Calculated properties

crystal; case; theory; remark; P 2p XPS chemical shift relative to the defect-free host [eV]; initial-state component of the phosphorus 2p XPS chemical shift, referenced to the defect-free host [eV]; core-hole screening component of the phosphorus 2p XPS chemical shift vs. the defect-free crystal [eV]
ZB InP; Be_{In}–Sn_{In} pair, charge 0, atom: P with 1 Be at 2.30 Å, 1 Sn at 2.54 Å and 2 In at 2.60 Å, 2.3 Å from the defect; r²SCAN ΔSCF; "such values missed their lab check, which had only other elements; one k-point can split like atoms by about 0.3 eV"; 0.26; 0.26; 0.00